Computed values

* TiPH (P-6m2): r²SCAN interband ε_2 at 0.5 eV 16, interband ε_2 at 0.75 eV 16, interband ε_2 at 1 eV 18, interband ε_2 at 1.25 eV 21, interband ε_2 at 1.5 eV 26, interband ε_2 at 2 eV 29
* YbIrF7 (P21): r²SCAN conduction-band density-of-states effective mass 16 mₑ, CB effective density of states at room temperature 1.6e+21 cm⁻³, E(next same-spin CB) − E(lowest CB) 0.00 eV, energy of the opposite-spin conduction band minimum above the CBM 2.76 eV, m_h* 28 mₑ, m_dh* 10 mₑ